Calculated properties

4H-SiC, vacancy–chlorine complex (VSi–ClC), 4H polytype, charge 0, spin 1/2, on the hexagonal site of C and the quasi-cubic site of Si, about C1 symmetry, nucleus: C with 4 Si at 1.88 to 1.90 Å, 2.91 Å from the atom with the most spin by HSE06 => principal ¹³C hyperfine coupling constant of smallest magnitude 9.51 MHz, ¹³C hyperfine principal value A$_{2}$ (intermediate in magnitude) 9.57 MHz, largest-magnitude principal value of the ¹³C hyperfine tensor 27.9 MHz, part of the ¹³C hyperfine constant a$_{iso}$ due to core-electron spin polarization -6.50 MHz